Simulation summary

According to DFT (LDA), a Se_P center (site 2 of 3) in Ga4NP3 (space group R3m, No. 160) (1/12 substitution) (remark: doubtful: it includes the strain energy of another functional's geometry) has an energy of substitution of -0.01 eV.

According to MS-PBEl, Zr substituting for Pt in A15 Nb3Pt (space group Pm-3n) (1 in 8) (remark: doubtful: it includes the strain energy of another functional's geometry) has an energy of substitution of 2.16 eV.

According to DFT (LDA), a Sn_Y center in yttrium disilicide (space group P6/mmm, No. 191) (1/8 substitution) (remark: doubtful: it includes the strain energy of another functional's geometry) has an energy of substitution of 3.57 eV.

At the DFT (PBEsol) level, an Ag_Zn center (site 3 of 3) in SnZn5Ti2 (space group Pbam, No. 55) (1/20 substitution) shows an energy of substitution of 0.49 eV.

According to r2SCAN+SOC, a Nb_V center (site 1 of 3) in MoV5 (space group P-3m1, No. 164) (1/30 substitution) (remark: doubtful: it includes the strain energy of another functional's geometry) has an energy of substitution of 0.31 eV.

According to r2SCAN+rVV10, a Ni_Pd center in PtPdCaGe2 (space group I-4m2, No. 119) (1/5 substitution) has an energy of substitution of 0.43 eV.

According to PET-OMat-S+D3(BJ) (machine-learned potential), an Al_Cu center in orthorhombic copper metagermanate (space group Pmma, No. 51) (1/8 substitution) (remark: not the ground state) has an energy of substitution of -5.64 eV.

According to DFT (r2SCAN), Sr substituting for Na (site 2 of 2) in Na2CdSnS4 (space group I-4) (1 in 8) has an energy of substitution of -0.73 eV.

According to DFT (PBEsol), a Sn_Pb center (next to 5 S and 1 Se) in Pb3S2Se (space group P4/mmm, No. 123) (1/12 substitution) has an energy of substitution of 0.20 eV.

According to HSE06+D3(BJ), As substituting for Se (site 1 of 3) in TaW3S2Se6 (space group P-6m2) (1 in 18) has an energy of substitution of 1.85 eV.

According to DFT (r2SCAN), a Cu_Ru center in Ga2Ru2YC (space group P4/mmm, No. 123) (1/8 substitution) has an energy of substitution of 1.52 eV.

At the hybrid DFT (HSE06) level, a Sn_Sb center (next to 3 Ga and 1 In) in Ga7InP6Sb2 (space group Pm, No. 6) (1/4 substitution) (remark: doubtful: it includes the strain energy of another functional's geometry) shows an energy of substitution of 1.09 eV.

At the hybrid DFT (HSE06) level, Sb substituting for Se (site 2 of 2) in Ag2HgSiSe3Te (space group Cm) (1 in 12) shows an energy of substitution of 1.55 eV.

According to OFR2, a Re_Ca center in triclinic CaGe2O5 (1/4 substitution) (remark: doubtful: it includes the strain energy of another functional's geometry) has an energy of substitution of 9.58 eV.

At the r2SCAN+rVV10 level, a Cd_Sb center in SnSb2Te4 (space group R-3m, No. 166) (1/8 substitution) shows an energy of substitution of -0.52 eV.

According to SevenNet-l3i5 (machine-learned potential), a Sn_Si center in Pt3Li4Si (space group R32, No. 155) (1/4 substitution) has an energy of substitution of 1.30 eV.

According to mBEEF, a Pb_Si center in elemental silicon (space group Ia-3, No. 206) (1/64 substitution) (remark: doubtful: it includes the strain energy of another functional's geometry) has an energy of substitution of 1.36 eV.

According to hybrid DFT (HSE06), a W_V center in tetragonal zircon bismuth vanadium tetraoxide (1/6 substitution) (remark: doubtful: it includes the strain energy of another functional's geometry) has an energy of substitution of 2.67 eV.

According to r2SCAN+D3(BJ), a F_O center in SnZrBa2O6 (space group I4/mmm, No. 139) (1/18 substitution) (remark: doubtful) has an energy of substitution of 1.40 eV.

At the r2SCAN+rVV10 level, a Na_Ta center (13-fold site) in Ta2Se (space group P4/nmm, No. 129) (1/16 substitution) shows an energy of substitution of 0.58 eV.

At the DFT (r2SCAN) level, a Sc_Al center in triiron aluminide (space group Fm-3m, No. 225) (1/8 substitution) shows an energy of substitution of 0.89 eV.

At the DFT (r2SCAN) level, Pd substituting for Ta in Ta (space group Im-3m) (1 in 32) (remark: doubtful) shows an energy of substitution of -0.60 eV.

At the hybrid DFT (HSE06) level, an I_Se center in chalcopyrite silver selenogallate (1/16 substitution) (remark: doubtful: it includes the strain energy of another functional's geometry) shows an energy of substitution of 1.75 eV.

At the DFT (PBEsol) level, a Cr_Nb center in ferroelectric lithium metaniobate (space group R3c, No. 161) (1/8 substitution) shows an energy of substitution of 4.32 eV.